Simulation summary

compound	symmetry	functional	calculated band gap [eV]
Al<sub>5</sub>InN<sub>6</sub>	P31m	HSE06	4.39
Rb2CdZnAs2	P-6m2	HSE06	0.34